First-principles data

When Hf(AsO4)Cl [P4/n, tetragonal] is calculated with DFT-HSE06, the theoretical band gap is 6.2 eV. When OsIrB2 [Imm2, orthorhombic] is calculated with DFT-r2SCAN, the net magnetic moment is 0.0 μB/atom. We ran r2SCAN+rVV10 on Cs2BiIO6 [Fm-3m] and found that its bulk modulus is 112 GPa. We ran DFT-r2SCAN on MnFeScO4 [Imma] and found that its volume is 11 Å³/atom. We ran DFT-r2SCAN on KU2Se6 [Immm, orthorhombic] and found that its formation energy is -1.4 eV/atom. We ran DFT-r2SCAN on ThPt2Cu [P63/mmc] and found that its density is 14.66 g/cm³, its energy above competing phases is 65 meV/atom, its cohesive energy is 6.23 eV/atom and its states at Fermi level is 0.34 per eV per atom. We ran DFT-r2SCAN on LiSbO3 [R-3, rhombohedral] (temperature: 300, carriers: electrons, doping: 19) and found that its electronic permittivity, as AMSET was given it is 3.4. We ran r2SCAN+U on BaCoSiO4 [P1] and found that its density is 4.53 g/cm³. When KAs3O4Cl2 [P1, triclinic] is calculated with r2SCANh, the volume is 24 Å³/atom. We ran DFT-r2SCAN on SrGa2Ge4 [Cmc21, orthorhombic] and found that its density is 5.51 g/cm³, its energy above competing phases is -11 meV/atom and its states at Fermi level is 0.01 per eV per atom. When Lu2In2Zr3O12 [P1, triclinic] is calculated with DFT-r2SCAN, the formation energy is -3.2 eV/atom. We ran r2SCAN+U on K3MgCo2F9 [P4/mmm, tetragonal] and found that its net magnetic moment is 0.0 μB/atom. When MgMn2Ga2Ge [P4/nmm, tetragonal] is calculated with r2SCAN+rVV10, the volume is 16 Å³/atom. When Cs3TaS4 [P213] is calculated with r2SCAN+rVV10, the density is 4.09 g/cm³, the energy above competing phases is 29 meV/atom and the cohesive energy is 4.39 eV/atom. When cubic perovskite CsMgF3 is calculated with DFT-HSE06, the volume is 15 Å³/atom. When Th2Ni3S2 [P21/m, monoclinic] is calculated with DFT-r2SCAN, the energy above competing phases is 62 meV/atom and the states at Fermi level is 0.46 per eV per atom. We ran r2SCAN+U on FeTi(BO3)2 [P-3, trigonal] and found that its net magnetic moment is 0.0 μB/atom. When La2Br2Cl [C2/m, monoclinic] is calculated with r2SCAN+rVV10, the volume is 33 Å³/atom. We ran DFT-r2SCAN on PbCdCl4 [I41/amd, tetragonal] and found that its electronic permittivity by r2SCAN is 4.19. When NaTlSe2 [I-42d] is calculated with DFT-PBE, the density is 4.78 g/cm³ and the cohesive energy is 2.65 eV/atom. When Au3In(CN)6 [P-31m, trigonal] is calculated with r2SCANh, the volume is 20 Å³/atom. We ran PBE force theorem, Monte Carlo on Fe8C [I4/mmm, tetragonal] (transition: Curie) and found that its Curie temperature by the force theorem is 1360 K. When Co2CrCl6 [C2/m, monoclinic] is calculated with r2SCAN+U+rVV10, the volume is 21 Å³/atom. We ran HSEsol on KInSe2 [I-42d] and found that its net magnetic moment is 0.0 μB/atom. We ran r2SCAN+U fit to orders, mean field on Li2VO2F [C2/m, monoclinic] (transition: Néel) and found that its mean-field Néel temperature by the fit to orders is 418 K. When LiLuMgSe3 [R3m, rhombohedral] is calculated with r2SCAN+rVV10, the density is 4.96 g/cm³ and the cohesive energy is 4.40 eV/atom. We ran DFT-HSE06 on AlSiCN [P3m1, trigonal] and found that its formation energy is -0.4 eV/atom. We ran DFT-PBE on LiCoMnO4 [Imma, orthorhombic] and found that its formation energy is -1.6 eV/atom. When ordered K0.5Na0.5Si4 [P2/m, monoclinic] is calculated with r2SCAN+rVV10, the energy above competing phases is 80 meV/atom. When MnSbS [P21/c] is calculated with DFT-PBE, the density is 6.56 g/cm³, the energy above competing phases is 100 meV/atom, the cohesive energy is 3.53 eV/atom and the states at Fermi level is 0.56 per eV per atom. When NaMn3O6 [Cmcm, orthorhombic] (element: Na) is calculated with DFT-r2SCAN, the energy above rivals once emptied of Na is 79 meV per atom. We ran DFT-r2SCAN on MgNi3H [Pm-3m, cubic] (element: H) and found that its energy above rivals once emptied of H is 98 meV per atom.